Computed values

[r²SCAN+D4] C1 N2 O2 Y2 in P-3m1, no. 164: density = 4.29 g/cm³, energy above competing phases = -66 meV/atom
[r2SCAN] As2 Cs1 F7 in C2, no. 5: density = 3.49 g/cm³, energy above competing phases = 18 meV/atom, cohesive energy = 3.71 eV/atom